Relaxed structures from a DFT study of Sc on Zr's site next to a vacancy of O in ZrO2 (P21/c)

They can include metastable forms and reference structures, such as a clean host or a free molecule. Learned potentials proposed many of the starting structures, and made any amorphous part.

A periodic cell (O95ScZr47, charge +1), relaxed in HSE06:
143
Lattice="-4.2653 -10.3944 -5.2491 4.2653 -10.3944 5.2491 -11.1837 5.1972 5.2491" pbc="T T T"
Zr -3.368 -10.178 -3.735
O -4.941 -9.056 -2.753
O -4.487 -11.708 -2.502
O -4.475 -6.536 -2.508
O -7.717 -9.426 -1.902
O -2.631 -14.731 -1.807
O -2.61 -9.491 -1.845
O -2.597 -4.287 -1.844
Zr -6.052 -10.607 -1.525
Zr -6.034 -5.422 -1.538
Zr -3.827 -13.207 -1.104
Zr -8.956 -8.006 -1.098
Zr -3.801 -8.011 -1.097
O -2.087 -17.418 -0.896
O -7.272 -12.058 -0.762
O -2.111 -12.112 -0.802
O -12.378 -6.92 -0.796
O -7.255 -6.873 -0.775
O -2.092 -6.891 -0.759
O -0.21 -19.553 -0.117
O -5.389 -14.33 -0.112
O -0.224 -14.335 -0.134
O -10.518 -9.131 -0.118
O -5.348 -9.123 -0.114
O -0.245 -9.146 -0.119
O -10.527 -3.928 -0.115
O -5.368 -3.927 -0.135
O -0.226 -3.94 -0.12
O -4.918 -11.659 0.126
O -10.061 -6.457 0.123
O -4.919 -6.461 0.115
O -3.061 -13.884 0.797
O -8.173 -8.719 0.765
O -2.998 -8.705 0.796
O -13.346 -3.492 0.791
O -8.19 -3.504 0.782
O -3.033 -3.497 0.769
Zr -1.327 -18.021 1.069
Zr -6.494 -12.763 1.105
Zr -1.361 -12.802 1.092
Zr -11.629 -7.583 1.095
Zr -6.491 -7.572 1.099
Zr -1.329 -7.557 1.091
Zr -11.649 -2.381 1.1
Zr -6.495 -2.379 1.096
Zr -1.349 -2.345 1.083
Zr 0.891 -10.29 1.394
Zr 0.895 -15.375 1.524
Zr -9.396 -10.181 1.522
Zr -4.235 -10.17 1.53
Zr -9.402 -4.979 1.534
Zr -4.266 -4.962 1.502
Zr 0.896 -4.963 1.528
Zr -4.257 0.215 1.526
Zr -4.252 -15.357 1.554
O -2.565 -16.547 1.796
O -2.5 -11.264 1.834
O -12.836 -6.089 1.82
O -2.565 -6.092 1.825
O -7.697 -0.9 1.834
O -7.695 -11.298 1.857
O -7.709 -6.117 1.864
O -2.576 -0.924 1.88
O -0.674 -14.267 2.488
O -5.817 -14.246 2.519
O -10.97 -9.078 2.504
O -5.796 -9.057 2.51
O -10.972 -3.867 2.508
O -5.835 -3.857 2.499
O -0.676 -3.838 2.506
O -5.824 1.333 2.517
O -0.305 -9.091 2.639
O -5.37 -16.92 2.744
O -10.513 -11.73 2.745
O -0.185 -11.73 2.719
O -10.514 -6.545 2.737
O -5.364 -6.523 2.746
O -0.272 -6.497 2.743
O -5.364 -1.325 2.743
O -5.346 -11.716 2.751
O -10.517 -1.341 2.754
O -8.643 -14.696 3.42
O -3.474 -14.69 3.398
O -8.62 -9.473 3.403
O -3.435 -9.46 3.404
O -8.652 -4.301 3.432
O -3.504 -4.263 3.387
O -8.644 0.873 3.419
Zr -6.938 -15.807 3.734
Zr -12.086 -10.618 3.704
Zr -6.929 -10.613 3.732
Zr -1.767 -10.624 3.736
Zr -12.106 -5.423 3.689
Zr -6.935 -5.411 3.73
Zr -1.839 -5.366 3.704
Zr -12.079 -0.209 3.722
Zr -6.94 -0.227 3.728
Zr -9.849 -13.222 4.15
Zr -9.834 -8.03 4.139
Zr -4.697 -8.006 4.15
Zr -4.694 -13.211 4.155
Zr 0.504 -13.189 4.151
Zr -9.845 -2.814 4.161
Zr -4.706 -2.796 4.159
Zr -9.827 2.361 4.157
Zr 0.331 -7.844 4.254
O -8.145 -12.081 4.471
O -2.979 -12.086 4.452
O 2.147 -11.998 4.495
O -2.99 -6.879 4.474
O -8.177 -6.844 4.524
O -8.137 -1.726 4.467
O -6.277 -9.113 5.134
O -6.267 -3.923 5.132
O -1.16 -9.103 5.157
O -10.977 -6.484 5.326
O -10.998 -11.669 5.365
O -5.804 -11.657 5.371
O -0.657 -11.645 5.361
O -5.82 -6.453 5.369
O -0.663 -6.458 5.375
O -10.949 -1.271 5.382
O -5.811 -1.265 5.372
O -10.895 3.889 5.385
O 1.279 -8.837 5.845
O -3.956 -8.685 6.049
O -3.928 -3.496 6.031
O -9.096 -8.667 6.054
O -9.107 -3.506 6.115
O -9.072 1.696 6.052
Zr -2.278 -7.583 6.38
Zr -7.392 -7.547 6.375
Zr -7.382 -2.391 6.365
Zr -5.15 -10.181 6.778
Zr -5.143 -4.965 6.777
O -8.587 -11.294 7.094
O -3.433 -6.077 7.091
O -8.575 -0.879 7.069
O -8.601 -6.009 7.201
O -6.716 -9.068 7.754
O -6.709 -3.867 7.765
O -6.198 -6.57 7.98
Sc -7.606 -5.513 9.018

A periodic cell (O95ScZr47, net moment 1 μB), relaxed in HSE06:
143
Lattice="-4.2653 -10.3944 -5.2491 4.2653 -10.3944 5.2491 -11.1837 5.1972 5.2491" pbc="T T T"
Zr -3.391 -10.174 -3.749
O -4.943 -9.068 -2.749
O -4.472 -11.733 -2.498
O -4.477 -6.537 -2.505
O -2.612 -9.488 -1.854
O -2.604 -14.697 -1.833
O -7.757 -9.512 -1.841
O -2.581 -4.228 -1.849
Zr -6.045 -10.609 -1.532
Zr -6.065 -5.439 -1.538
Zr -3.802 -13.215 -1.088
Zr -8.966 -8.025 -1.102
Zr -3.806 -8.016 -1.101
O -2.088 -17.303 -0.8
O -7.243 -12.096 -0.805
O -2.105 -12.087 -0.782
O -12.427 -6.878 -0.781
O -7.259 -6.908 -0.791
O -2.111 -6.881 -0.779
O -0.195 -19.485 -0.105
O -5.376 -14.33 -0.121
O -0.231 -14.313 -0.122
O -10.539 -9.127 -0.121
O -5.378 -9.133 -0.127
O -0.229 -9.124 -0.121
O -10.524 -3.931 -0.12
O -5.387 -3.947 -0.123
O -0.248 -3.932 -0.117
O -4.922 -11.658 0.123
O -10.08 -6.465 0.122
O -4.926 -6.464 0.12
O -3.046 -3.462 0.744
O -3.047 -13.889 0.791
O -8.196 -8.701 0.776
O -3.045 -8.696 0.785
O -13.326 -3.51 0.786
O -8.193 -3.502 0.788
Zr -1.329 -17.977 1.087
Zr -6.494 -12.773 1.097
Zr -1.342 -12.768 1.097
Zr -11.658 -7.57 1.1
Zr -6.493 -7.577 1.097
Zr -1.333 -7.585 1.1
Zr -11.642 -2.375 1.105
Zr -6.502 -2.372 1.109
Zr -1.327 -2.416 1.148
Zr -4.253 -15.375 1.525
Zr 0.906 -15.361 1.519
Zr -9.402 -10.169 1.526
Zr -4.251 -10.174 1.526
Zr -9.404 -4.978 1.527
Zr -4.242 -4.978 1.524
Zr 0.91 -4.984 1.525
Zr -4.245 0.218 1.518
Zr 0.926 -10.198 1.57
O -2.543 -16.486 1.829
O -7.697 -11.294 1.839
O -2.545 -11.291 1.84
O -12.869 -6.097 1.832
O -7.705 -6.111 1.847
O -2.539 -6.089 1.831
O -7.702 -0.896 1.842
O -2.528 -0.895 1.783
O -5.818 -14.252 2.504
O -0.683 -14.274 2.5
O -10.973 -9.055 2.503
O -5.819 -9.053 2.5
O -0.669 -9.074 2.502
O -10.968 -3.862 2.506
O -5.813 -3.861 2.498
O -0.665 -3.876 2.514
O -5.822 1.334 2.505
O -10.51 -11.721 2.745
O -10.53 -6.523 2.748
O -5.359 -6.523 2.74
O -0.213 -6.543 2.747
O -5.369 -1.33 2.744
O -5.361 -16.926 2.75
O -5.365 -11.723 2.75
O -0.222 -11.747 2.765
O -10.518 -1.333 2.755
O -8.625 -14.677 3.404
O -3.492 -14.697 3.414
O -8.629 -9.471 3.397
O -3.492 -9.495 3.413
O -8.633 -4.288 3.404
O -3.474 -4.286 3.391
O -8.651 0.911 3.418
O 1.636 -9.549 3.465
Zr -6.935 -15.809 3.725
Zr -12.076 -10.609 3.725
Zr -6.935 -10.608 3.727
Zr -1.788 -10.609 3.726
Zr -12.092 -5.406 3.724
Zr -6.933 -5.414 3.723
Zr -1.779 -5.429 3.729
Zr -12.084 -0.218 3.729
Zr -6.946 -0.214 3.726
Zr 0.379 -13.253 4.143
Zr -4.689 -2.816 4.146
Zr -9.873 2.406 4.137
Zr -9.836 -13.209 4.156
Zr -4.694 -13.211 4.152
Zr -9.841 -8.006 4.155
Zr -4.698 -8.013 4.153
Zr 0.475 -8.037 4.15
Zr -9.844 -2.826 4.158
O -8.139 -12.073 4.478
O -2.983 -12.096 4.467
O -8.161 -6.853 4.501
O -2.99 -6.896 4.46
O -8.142 -1.7 4.47
O -6.261 -9.128 5.128
O -1.113 -9.138 5.131
O -6.259 -3.931 5.124
O -11.108 3.927 5.323
O -5.802 -11.658 5.377
O -0.646 -11.671 5.369
O -10.948 -11.635 5.368
O -10.959 -6.458 5.384
O -5.809 -6.459 5.358
O -0.659 -6.463 5.373
O -10.952 -1.266 5.374
O -5.804 -1.261 5.367
O -9.067 -8.718 6.013
O -3.931 -8.693 6.037
O -3.924 -3.496 6.023
O -9.109 1.72 6.04
O 1.208 -8.671 6.056
O -9.063 -3.529 6.051
Zr -2.222 -7.577 6.349
Zr -7.366 -2.378 6.348
Zr -7.38 -7.558 6.374
Zr -5.14 -10.165 6.778
Zr -5.13 -4.986 6.777
O -8.59 -11.298 7.106
O -3.414 -6.088 7.082
O -8.573 -0.895 7.081
O -8.632 -6.201 7.209
O -6.691 -3.853 7.748
O -6.714 -9.059 7.757
O -6.201 -6.526 7.964
Sc -7.742 -5.308 8.912

A periodic cell (O95ScZr47, charge -1), relaxed in HSE06:
143
Lattice="-4.2653 -10.3944 -5.2491 4.2653 -10.3944 5.2491 -11.1837 5.1972 5.2491" pbc="T T T"
Zr -3.369 -10.181 -3.752
O -4.935 -9.068 -2.761
O -4.486 -11.727 -2.494
O -4.476 -6.541 -2.505
O -2.609 -14.687 -1.834
O -7.758 -9.493 -1.832
O -2.61 -9.503 -1.835
O -2.615 -4.319 -1.828
Zr -6.049 -10.614 -1.528
Zr -6.041 -5.416 -1.528
Zr -3.813 -13.209 -1.099
Zr -8.959 -8.01 -1.099
Zr -3.803 -8.022 -1.107
O -2.111 -17.282 -0.786
O -7.255 -12.095 -0.791
O -2.108 -12.091 -0.783
O -12.4 -6.899 -0.786
O -7.249 -6.897 -0.784
O -2.097 -6.907 -0.791
O -0.212 -19.511 -0.158
O -5.38 -14.322 -0.121
O -0.239 -14.321 -0.124
O -10.527 -9.128 -0.122
O -5.38 -9.127 -0.127
O -0.224 -9.127 -0.118
O -10.523 -3.936 -0.121
O -5.386 -3.934 -0.109
O -0.233 -3.939 -0.123
O -4.927 -11.655 0.126
O -10.072 -6.463 0.125
O -4.918 -6.461 0.12
O -3.051 -13.888 0.792
O -8.199 -8.692 0.795
O -3.052 -8.693 0.79
O -13.325 -3.517 0.799
O -8.2 -3.494 0.8
O -3.055 -3.503 0.805
Zr -1.329 -17.981 1.081
Zr -6.493 -12.777 1.101
Zr -1.339 -12.771 1.103
Zr -11.649 -7.58 1.099
Zr -6.487 -7.573 1.098
Zr -1.34 -7.58 1.101
Zr -11.644 -2.383 1.097
Zr -6.491 -2.378 1.105
Zr -1.343 -2.368 1.086
Zr -4.244 -15.375 1.528
Zr 0.898 -15.371 1.524
Zr -9.394 -10.171 1.525
Zr -4.252 -10.174 1.529
Zr 0.923 -10.17 1.546
Zr -9.404 -4.981 1.529
Zr -4.254 -4.976 1.532
Zr 0.899 -4.971 1.521
Zr -4.251 0.223 1.526
O -2.537 -16.49 1.836
O -7.694 -11.289 1.835
O -2.552 -11.294 1.84
O -12.84 -6.099 1.841
O -7.693 -6.095 1.838
O -2.547 -6.096 1.836
O -7.691 -0.882 1.827
O -2.551 -0.893 1.843
O -5.817 -14.256 2.505
O -0.672 -14.261 2.502
O -10.969 -9.071 2.502
O -5.824 -9.058 2.501
O -0.694 -9.063 2.502
O -10.964 -3.864 2.508
O -5.829 -3.862 2.526
O -0.673 -3.864 2.505
O -5.821 1.341 2.504
O -10.553 -11.786 2.741
O -10.514 -6.537 2.749
O -5.366 -6.533 2.742
O -0.216 -6.535 2.744
O -5.346 -16.923 2.753
O -5.365 -11.729 2.751
O -0.223 -11.731 2.752
O -10.511 -1.331 2.75
O -5.367 -1.333 2.751
O -8.66 -14.707 3.416
O -3.487 -14.696 3.419
O -8.652 -9.514 3.421
O -3.498 -9.502 3.419
O 1.648 -9.477 3.401
O -8.643 -4.31 3.422
O -3.496 -4.302 3.422
O -8.65 0.907 3.416
Zr -6.945 -15.815 3.718
Zr -12.095 -10.618 3.723
Zr -6.934 -10.62 3.734
Zr -1.785 -10.614 3.725
Zr -12.085 -5.416 3.728
Zr -6.937 -5.423 3.73
Zr -1.782 -5.417 3.724
Zr -12.083 -0.219 3.725
Zr -6.945 -0.209 3.719
Zr -9.85 -13.231 4.137
Zr 0.463 -8.033 4.14
Zr -9.872 2.419 4.144
Zr -4.693 -13.214 4.155
Zr 0.476 -13.205 4.162
Zr -9.847 -8.017 4.158
Zr -4.7 -8.014 4.156
Zr -9.835 -2.817 4.157
Zr -4.695 -2.818 4.166
O -8.121 -1.711 4.437
O -8.117 -12.106 4.456
O -2.986 -12.101 4.464
O 2.156 -12.125 4.478
O -8.141 -6.906 4.454
O -2.989 -6.899 4.459
O -6.263 -9.137 5.13
O -1.114 -9.133 5.128
O -6.28 -3.938 5.176
O -5.796 -11.661 5.377
O -0.661 -11.658 5.378
O -10.959 -11.642 5.37
O -10.96 -6.463 5.372
O -5.815 -6.467 5.352
O -0.663 -6.452 5.374
O -10.954 -1.266 5.372
O -5.799 -1.256 5.373
O -10.934 3.906 5.398
O -9.088 -8.693 6.042
O -3.936 -8.686 6.04
O 1.216 -8.691 6.04
O -9.071 -3.484 6.046
O -3.926 -3.494 6.036
O -9.085 1.704 6.036
Zr -2.228 -7.566 6.35
Zr -7.384 -7.547 6.367
Zr -7.354 -2.372 6.352
Zr -5.141 -10.164 6.78
Zr -5.157 -4.969 6.782
O -8.575 -11.291 7.081
O -8.591 -6.1 7.074
O -3.408 -6.096 7.098
O -8.582 -0.882 7.081
O -6.716 -9.046 7.757
O -6.236 -6.5 7.977
Sc -7.856 -5.434 8.978

A periodic cell (O95ScZr47, charge +1), relaxed in DD-r2SCAN (20.6% exact exchange):
143
Lattice="-4.2734 -10.3983 -5.2344 4.2734 -10.3983 5.2344 -11.1317 5.1992 5.2344" pbc="T T T"
Zr -3.373 -10.189 -3.726
O -4.944 -9.061 -2.739
O -4.475 -11.717 -2.502
O -4.464 -6.543 -2.508
O -7.716 -9.451 -1.878
O -2.649 -14.767 -1.779
O -2.626 -9.522 -1.819
O -2.612 -4.312 -1.82
Zr -6.038 -10.61 -1.52
Zr -6.021 -5.422 -1.533
Zr -3.821 -13.21 -1.102
Zr -8.936 -8.006 -1.094
Zr -3.795 -8.012 -1.095
O -2.065 -17.454 -0.918
O -7.239 -12.086 -0.775
O -2.09 -12.145 -0.822
O -12.327 -6.952 -0.816
O -7.222 -6.899 -0.79
O -2.071 -6.92 -0.777
O -0.213 -19.566 -0.111
O -5.38 -14.34 -0.106
O -0.231 -14.345 -0.127
O -0.251 -9.154 -0.114
O -10.495 -9.14 -0.111
O -5.341 -9.131 -0.108
O -10.504 -3.934 -0.109
O -5.359 -3.934 -0.129
O -0.233 -3.945 -0.114
O -4.894 -11.665 0.119
O -10.025 -6.46 0.118
O -4.896 -6.464 0.109
O -3.066 -13.867 0.815
O -8.163 -8.704 0.783
O -3.004 -8.687 0.813
O -13.322 -3.47 0.811
O -8.178 -3.488 0.798
O -3.036 -3.481 0.784
Zr -1.315 -18.037 1.065
Zr -6.469 -12.776 1.104
Zr -1.35 -12.814 1.089
Zr -11.59 -7.595 1.092
Zr -6.465 -7.583 1.096
Zr -1.317 -7.571 1.09
Zr -11.609 -2.39 1.097
Zr -6.47 -2.388 1.092
Zr -1.338 -2.353 1.08
Zr 0.894 -10.299 1.389
Zr -4.235 -15.371 1.548
Zr 0.898 -15.389 1.518
Zr -9.365 -10.194 1.518
Zr -4.217 -10.182 1.525
Zr -9.37 -4.989 1.529
Zr -4.247 -4.972 1.498
Zr 0.898 -4.973 1.524
Zr -4.241 0.206 1.523
O -2.537 -16.538 1.771
O -7.648 -11.282 1.834
O -2.465 -11.246 1.807
O -12.773 -6.069 1.793
O -7.664 -6.101 1.841
O -2.532 -6.077 1.801
O -7.652 -0.88 1.81
O -2.547 -0.911 1.862
O -5.797 -14.253 2.518
O -0.669 -14.272 2.487
O -10.937 -9.083 2.503
O -5.777 -9.062 2.509
O -10.937 -3.868 2.507
O -5.814 -3.859 2.498
O -0.671 -3.841 2.505
O -5.805 1.333 2.515
O -0.311 -9.099 2.631
O -5.335 -16.932 2.73
O -10.465 -11.74 2.732
O -5.312 -11.726 2.737
O -0.164 -11.738 2.707
O -10.466 -6.553 2.724
O -5.33 -6.53 2.733
O -0.251 -6.506 2.729
O -10.469 -1.346 2.74
O -5.332 -1.331 2.731
O -8.622 -14.73 3.433
O -3.466 -14.72 3.405
O -8.599 -9.503 3.414
O -3.429 -9.489 3.413
O -8.63 -4.327 3.442
O -3.496 -4.291 3.398
O -8.625 0.846 3.432
Zr -6.901 -15.811 3.724
Zr -12.037 -10.621 3.694
Zr -6.892 -10.615 3.722
Zr -1.745 -10.624 3.724
Zr -12.055 -5.422 3.679
Zr -6.898 -5.41 3.719
Zr -1.815 -5.368 3.695
Zr -12.029 -0.207 3.712
Zr -6.905 -0.225 3.72
Zr -9.806 -13.225 4.138
Zr -4.664 -13.214 4.143
Zr 0.516 -13.192 4.139
Zr -9.792 -8.031 4.127
Zr -4.669 -8.006 4.139
Zr -9.802 -2.813 4.148
Zr -4.677 -2.796 4.148
Zr -9.783 2.365 4.145
Zr 0.353 -7.851 4.234
O -8.087 -12.112 4.438
O -2.936 -12.116 4.419
O -2.947 -6.907 4.443
O -8.081 -1.753 4.437
O 2.168 -12.015 4.468
O -8.121 -6.87 4.495
O -6.247 -9.12 5.127
O -1.139 -9.111 5.145
O -6.236 -3.93 5.123
O -10.938 -11.674 5.344
O -0.628 -11.651 5.341
O -10.919 -6.487 5.304
O -5.774 -6.457 5.348
O -5.758 -11.661 5.35
O -0.632 -6.461 5.354
O -10.89 -1.272 5.361
O -5.768 -1.266 5.353
O -10.837 3.891 5.362
O 1.29 -8.829 5.842
O -3.91 -3.478 6.036
O -9.064 -8.651 6.056
O -3.938 -8.668 6.053
O -9.072 -3.49 6.115
O -9.041 1.719 6.057
Zr -7.336 -2.401 6.349
Zr -7.345 -7.559 6.358
Zr -2.245 -7.592 6.362
Zr -5.109 -10.193 6.76
Zr -5.102 -4.975 6.758
O -8.506 -0.858 7.029
O -8.518 -11.276 7.053
O -3.376 -6.057 7.051
O -8.536 -5.999 7.168
O -6.673 -9.071 7.739
O -6.665 -3.87 7.749
O -6.143 -6.575 7.953
Sc -7.548 -5.51 8.989

A periodic cell (O95ScZr47, net moment 1 μB), relaxed in DD-r2SCAN (20.6% exact exchange):
143
Lattice="-4.2734 -10.3983 -5.2344 4.2734 -10.3983 5.2344 -11.1317 5.1992 5.2344" pbc="T T T"
Zr -3.397 -10.184 -3.739
O -4.946 -9.069 -2.735
O -4.46 -11.738 -2.498
O -4.464 -6.541 -2.503
O -2.62 -14.727 -1.806
O -7.757 -9.538 -1.816
O -2.627 -9.516 -1.829
O -2.591 -4.249 -1.827
Zr -6.031 -10.609 -1.526
Zr -6.05 -5.434 -1.533
Zr -3.796 -13.215 -1.085
Zr -8.944 -8.022 -1.098
Zr -3.799 -8.014 -1.098
O -2.067 -17.334 -0.818
O -7.208 -12.125 -0.822
O -2.084 -12.116 -0.8
O -12.376 -6.905 -0.798
O -7.221 -6.934 -0.81
O -2.091 -6.906 -0.795
O -0.202 -19.498 -0.1
O -5.367 -14.338 -0.113
O -0.237 -14.322 -0.115
O -10.516 -9.133 -0.114
O -5.369 -9.138 -0.12
O -0.235 -9.13 -0.114
O -10.501 -3.935 -0.113
O -5.375 -3.948 -0.117
O -0.254 -3.937 -0.11
O -4.899 -11.661 0.117
O -10.042 -6.466 0.115
O -4.903 -6.463 0.114
O -3.052 -13.87 0.809
O -8.185 -8.681 0.793
O -3.049 -8.676 0.803
O -13.302 -3.489 0.804
O -8.183 -3.481 0.805
O -3.047 -3.446 0.762
Zr -1.32 -17.99 1.085
Zr -6.469 -12.784 1.095
Zr -1.332 -12.779 1.095
Zr -11.618 -7.579 1.097
Zr -6.467 -7.586 1.094
Zr -1.323 -7.593 1.099
Zr -11.602 -2.382 1.102
Zr -6.476 -2.379 1.106
Zr -1.318 -2.42 1.145
Zr -4.235 -15.387 1.521
Zr 0.909 -15.373 1.515
Zr -9.369 -10.179 1.522
Zr -4.233 -10.184 1.522
Zr -9.372 -4.986 1.522
Zr -4.224 -4.986 1.521
Zr 0.912 -4.992 1.521
Zr -4.228 0.213 1.515
Zr 0.927 -10.207 1.566
O -2.508 -16.468 1.803
O -7.65 -11.276 1.813
O -2.513 -11.271 1.815
O -12.807 -6.077 1.807
O -7.658 -6.09 1.82
O -2.506 -6.069 1.808
O -7.655 -0.874 1.818
O -2.499 -0.875 1.764
O -5.798 -14.257 2.503
O -0.675 -14.276 2.5
O -10.939 -9.057 2.503
O -5.799 -9.055 2.5
O -0.663 -9.075 2.503
O -10.934 -3.863 2.505
O -5.793 -3.861 2.497
O -0.66 -3.875 2.514
O -5.802 1.336 2.505
O -5.326 -16.935 2.736
O -10.461 -11.729 2.731
O -5.33 -11.73 2.736
O -10.48 -6.528 2.734
O -5.325 -6.528 2.727
O -0.193 -6.548 2.734
O -10.468 -1.336 2.741
O -5.335 -1.333 2.731
O -0.205 -11.754 2.75
O -8.603 -14.706 3.415
O -3.485 -14.726 3.425
O -8.606 -9.497 3.406
O -3.485 -9.522 3.424
O -8.61 -4.312 3.412
O -3.467 -4.311 3.402
O -8.629 0.887 3.429
O 1.629 -9.577 3.477
Zr -6.898 -15.81 3.714
Zr -12.026 -10.609 3.715
Zr -6.898 -10.608 3.716
Zr -1.767 -10.608 3.716
Zr -12.041 -5.404 3.714
Zr -6.895 -5.411 3.712
Zr -1.757 -5.426 3.719
Zr -12.031 -0.215 3.718
Zr -6.909 -0.21 3.717
Zr -9.794 -13.21 4.144
Zr -4.665 -13.212 4.14
Zr 0.4 -13.249 4.134
Zr -9.798 -8.005 4.143
Zr -4.668 -8.011 4.141
Zr 0.49 -8.035 4.139
Zr -9.8 -2.823 4.146
Zr -4.66 -2.812 4.136
Zr -9.829 2.411 4.127
O -8.081 -12.101 4.446
O -2.94 -12.125 4.434
O -2.946 -6.923 4.428
O -8.084 -1.725 4.438
O -8.103 -6.878 4.469
O -6.229 -9.134 5.12
O -1.097 -9.143 5.124
O -6.227 -3.935 5.116
O -0.618 -11.672 5.349
O -10.889 -11.639 5.347
O -5.764 -6.46 5.338
O -5.758 -1.261 5.346
O -11.047 3.927 5.302
O -5.756 -11.661 5.356
O -10.898 -6.46 5.363
O -0.627 -6.464 5.352
O -10.891 -1.266 5.354
O -9.031 -8.703 6.012
O -3.912 -8.673 6.041
O -3.906 -3.475 6.027
O -9.076 1.744 6.045
O 1.211 -8.651 6.061
O -9.028 -3.511 6.053
Zr -2.189 -7.586 6.332
Zr -7.318 -2.385 6.331
Zr -7.331 -7.568 6.354
Zr -5.1 -10.175 6.759
Zr -5.09 -4.993 6.759
O -3.359 -6.068 7.043
O -8.504 -0.873 7.041
O -8.521 -11.282 7.068
O -8.566 -6.186 7.172
O -6.67 -9.061 7.741
O -6.65 -3.854 7.733
O -6.148 -6.532 7.939
Sc -7.688 -5.309 8.891

A periodic cell (O95ScZr47, charge -1), relaxed in DD-r2SCAN (20.6% exact exchange):
143
Lattice="-4.2734 -10.3983 -5.2344 4.2734 -10.3983 5.2344 -11.1317 5.1992 5.2344" pbc="T T T"
Zr -3.375 -10.19 -3.744
O -4.938 -9.069 -2.749
O -4.474 -11.733 -2.496
O -4.465 -6.546 -2.507
O -2.627 -14.719 -1.808
O -7.759 -9.522 -1.807
O -2.627 -9.532 -1.81
O -2.633 -4.348 -1.802
Zr -6.036 -10.614 -1.526
Zr -6.028 -5.414 -1.525
Zr -3.807 -13.209 -1.098
Zr -8.939 -8.01 -1.096
Zr -3.797 -8.02 -1.105
O -2.089 -17.314 -0.808
O -7.218 -12.125 -0.811
O -2.086 -12.121 -0.804
O -12.349 -6.928 -0.806
O -7.214 -6.925 -0.804
O -2.076 -6.935 -0.812
O -0.219 -19.521 -0.156
O -5.371 -14.331 -0.116
O -0.245 -14.329 -0.117
O -10.504 -9.135 -0.116
O -5.372 -9.133 -0.121
O -0.23 -9.134 -0.113
O -10.501 -3.94 -0.115
O -5.378 -3.939 -0.104
O -0.239 -3.943 -0.117
O -4.904 -11.658 0.118
O -10.035 -6.464 0.117
O -4.895 -6.463 0.112
O -3.056 -13.868 0.81
O -8.19 -8.672 0.814
O -3.058 -8.672 0.808
O -13.304 -3.492 0.817
O -8.191 -3.471 0.818
O -3.062 -3.478 0.822
Zr -1.319 -17.994 1.075
Zr -6.468 -12.787 1.097
Zr -1.329 -12.781 1.098
Zr -11.61 -7.588 1.095
Zr -6.463 -7.582 1.094
Zr -1.329 -7.589 1.096
Zr -11.605 -2.389 1.092
Zr -6.466 -2.385 1.101
Zr -1.333 -2.374 1.082
Zr -4.226 -15.387 1.522
Zr 0.901 -15.383 1.518
Zr -9.364 -10.181 1.521
Zr -4.235 -10.183 1.524
Zr 0.927 -10.179 1.541
Zr -9.372 -4.988 1.524
Zr -4.236 -4.984 1.525
Zr 0.901 -4.979 1.516
Zr -4.234 0.218 1.521
O -2.504 -16.473 1.808
O -7.647 -11.27 1.807
O -2.52 -11.274 1.812
O -12.778 -6.076 1.813
O -7.645 -6.072 1.81
O -2.514 -6.074 1.808
O -7.643 -0.858 1.799
O -2.518 -0.87 1.815
O -5.797 -14.26 2.503
O -0.667 -14.264 2.501
O -10.935 -9.071 2.501
O -5.805 -9.06 2.5
O -0.689 -9.063 2.501
O -10.93 -3.863 2.505
O -5.809 -3.862 2.523
O -0.668 -3.863 2.502
O -5.802 1.342 2.503
O -5.313 -16.933 2.738
O -10.501 -11.785 2.725
O -5.331 -11.736 2.735
O -0.203 -11.738 2.735
O -10.466 -6.541 2.734
O -5.332 -6.538 2.727
O -0.196 -6.539 2.729
O -10.463 -1.335 2.734
O -5.333 -1.337 2.735
O -8.637 -14.736 3.427
O -3.481 -14.727 3.429
O -8.633 -9.544 3.432
O -3.492 -9.531 3.429
O 1.637 -9.51 3.414
O -8.624 -4.339 3.435
O -3.489 -4.329 3.43
O -8.629 0.881 3.427
Zr -6.908 -15.816 3.707
Zr -12.044 -10.615 3.712
Zr -6.899 -10.619 3.722
Zr -1.763 -10.614 3.714
Zr -12.034 -5.412 3.716
Zr -6.901 -5.42 3.72
Zr -1.76 -5.414 3.712
Zr -12.032 -0.215 3.713
Zr -6.909 -0.206 3.708
Zr -9.807 -13.231 4.121
Zr -4.664 -13.214 4.142
Zr 0.489 -13.205 4.148
Zr -9.803 -8.015 4.145
Zr -4.671 -8.013 4.144
Zr 0.477 -8.032 4.128
Zr -9.792 -2.813 4.145
Zr -9.827 2.423 4.132
Zr -4.665 -2.815 4.152
O 2.188 -12.155 4.439
O -8.058 -12.136 4.42
O -2.942 -12.131 4.429
O -8.08 -6.936 4.418
O -2.945 -6.926 4.424
O -8.061 -1.74 4.402
O -6.233 -9.143 5.122
O -1.099 -9.139 5.12
O -6.248 -3.943 5.165
O -10.898 -11.645 5.346
O -10.9 -6.463 5.35
O -5.77 -6.468 5.331
O -10.894 -1.264 5.348
O -5.751 -11.663 5.354
O -0.63 -11.661 5.355
O -0.632 -6.454 5.351
O -5.753 -1.256 5.351
O -10.877 3.911 5.374
O -9.057 -8.671 6.047
O -3.919 -8.665 6.043
O 1.218 -8.669 6.043
O -3.906 -3.473 6.037
O -9.053 1.73 6.04
O -9.041 -3.458 6.05
Zr -7.335 -7.557 6.348
Zr -2.196 -7.574 6.331
Zr -7.306 -2.379 6.335
Zr -5.101 -10.175 6.76
Zr -5.119 -4.975 6.764
O -8.504 -11.269 7.038
O -8.514 -6.073 7.029
O -8.511 -0.857 7.038
O -3.353 -6.074 7.057
O -6.673 -9.049 7.741
O -6.181 -6.509 7.951
Sc -7.795 -5.435 8.953
